DFT results

Calculations on Ca3Ag3P2As (P-62m) with PET-MAD-S 1.6 (machine-learned potential) yield a C44 of 44.36 GPa, an isotropic Poisson ratio (VRH) of 0.248, a speed of sound (longitudinal, polycrystalline) of 4.867 km s⁻¹, a S-wave velocity of the polycrystalline material of 2.818 km s⁻¹ and an elastic-constant Debye temperature T_D of 340.8 K.
Calculations on a two-dimensional (2D) nanosheet of BiSbSeTe2 (R3m) (1 ML) with PET-MAD-S 1.6+D3(BJ) (machine-learned potential) yield a cleavage energy of 0.4 J m⁻².
Calculations on Al3GaPAs2Sb (Cm) with GFN1-xTB (tight binding) yield a Γ-point frequency of the computational cell's topmost phonon branch of 381.4 1/cm and an energy of mixing ΔE_mix (reference states: Ga4PAs2Sb and Al4PAs2Sb, both in space group Cm) of -23.07 meV/atom.
With PET-MAD-S 1.6 (machine-learned potential), we obtain for RuRh3Al4 (Im-3m) an E_form of -1.1 eV per atom.